DFT results

the reaction Ni(Me-amd)* → Ni* + Me-amd* on Ni(111), Me-amd: N,N'-dimethylacetamidinate | rev-vdW-DF2 (remark: this method missed its lab check) | energy barrier for the surface reaction from the adsorbed initial state 0.41 eV
surface reaction CH2CH2CHC_ads → CHCH2CHC_ads + H_ads on single-crystal Ir(211) | optB88-vdW//rev-vdW-DF2 (remark: the same calculation in rev-vdW-DF2 missed its lab check) | energy barrier for the surface reaction from the adsorbed initial state 0.41 eV
*C2H2 → *CHC + *H on the Al/Sc-terminated Al3Sc(111) facet | optB88-vdW//rev-vdW-DF2 (remark: the same calculation in rev-vdW-DF2 missed its lab check) | energy barrier for the surface reaction from the adsorbed initial state 1.47 eV | apparent activation energy relative to the gas-phase reactant -0.89 eV
bond-breaking step MoF6* → MoF5* + F* on hydrogen-precovered molybdenum (110), 5.3 H nm⁻², lateral cell area: 1.12 nm² | r2SCAN+rVV10//rev-vdW-DF2 (remark: the same calculation in rev-vdW-DF2 missed its lab check on clean surfaces' barriers; DFT didn't follow the whole path; the saddle is mainly another motion than the bond's breaking; further bonds break past the saddle) | energy barrier for the surface reaction from the adsorbed initial state 0.41 eV
surface reaction AlH3Br_ads → AlH2Br_ads + H_ads on single-crystal W(110) | rev-vdW-DF2 (remark: this method missed its lab check) | energy barrier for the surface reaction from the adsorbed initial state 0.05 eV
CH2* → CH* + H* on the Si-terminated (10-11) surface of hexagonal MoSi2 | r2SCAN+rVV10//rev-vdW-DF2 (remark: the same calculation in rev-vdW-DF2 missed its lab check) | energy barrier for the surface reaction from the adsorbed initial state 0.92 eV
bond scission in SiH2CH3* giving CH3* and SiH2* on C49-TiSi2(021) terminated by Si atoms (lattice constants a < c < b) | RPBE//rev-vdW-DF2 | energy barrier for the surface reaction from the adsorbed initial state 1.45 eV
cyclo[CH(O)CH2CH2CHCHCH]* → cyclo[CCH(O)CH2CH2CHCH]* + H* on Ru(10-11) | optB88-vdW//rev-vdW-DF2 (remark: the same calculation in rev-vdW-DF2 missed its lab check) | energy barrier for the surface reaction from the adsorbed initial state 0.42 eV